Simulation summary

SrSnCdSb<sub>2</sub> (Cmc2<sub>1</sub>) | PET-OMat-S (machine-learned potential) | bulk modulus 35 GPa
InAl<sub>2</sub>P<sub>2</sub>Sb (Cm) | PET-OMat-S (machine-learned potential) | bulk modulus 62 GPa
LaFeSn<sub>3</sub> (I4mm) | DFT-PBEsol | bulk modulus 82 GPa
YRhZnCd<sub>3</sub> (R3m) | DFT-r2SCAN | bulk modulus 98 GPa